Computed values

| formula | space group | method | E_form [eV atom⁻¹] |
|---|---|---|---|
| Ruddlesden-Popper Ba3Zr2S7 | P4_2/mnm | GGA-PBE | -1.91 |